Compound & Case & Theory & Remark & Energy change on moving the solute from a substitutional site in bulk Rh to the most stable segregation site [eV] \\
\hline
Ni at the Σ9 symmetric tilt grain boundary with [1-10] tilt axis and (114) habit plane in fcc Rh & one solute per 1.23 nm² of boundary area & r²SCAN & this method missed its lab check & -0.21 \\